Calculated properties

At the ωB97M-V//ωB97X-D3(BJ) level, the gas-phase dissociation SiCl3(OSiMe3) → SiCl2(OSiMe3) + Cl (remark: not checked against measurements) shows a bond dissociation energy at 0 K of 4.91 eV.